## Ba2LaIrO6 (No. 148)
r2SCAN meta-GGA results
density: 7.40 g/cm³
energy above competing phases: -25 meV/atom
cohesive energy: 5.75 eV/atom
states at Fermi level: 0.28 per eV per atom

## Ni9Sn (No. 65)
r2SCAN meta-GGA results
density: 9.47 g/cm³
energy above competing phases: 27 meV/atom
cohesive energy: 4.54 eV/atom
states at Fermi level: 0.97 per eV per atom

## EuPdZn (No. 62)
r2SCAN meta-GGA results
density: 8.55 g/cm³
energy above competing phases: -34 meV/atom
cohesive energy: 3.24 eV/atom
states at Fermi level: 0.57 per eV per atom

## YCuZn2Te4 (R3m)
r2SCAN meta-GGA results
density: 5.80 g/cm³
energy above competing phases: 18 meV/atom
cohesive energy: 3.31 eV/atom

## rhombohedral Al4C3 (R-3m)
r2SCAN meta-GGA results
density: 2.98 g/cm³
energy above competing phases: -220 meV/atom
cohesive energy: 5.54 eV/atom
experiment: density = 2.99 g/cm³ (specific gravity)

## LuHfTaO6 (No. 9)
r2SCAN meta-GGA results
density: 9.95 g/cm³
energy above competing phases: 54 meV/atom
cohesive energy: 7.53 eV/atom

## EuAuGe (Imm2)
GGA-PBE results
density: 10.30 g/cm³
energy above competing phases: -30 meV/atom
cohesive energy: 3.67 eV/atom
states at Fermi level: 0.63 per eV per atom

## CaCdSn (Pnma)
GGA-PBE results
density: 5.51 g/cm³
cohesive energy: 2.44 eV/atom
states at Fermi level: 0.23 per eV per atom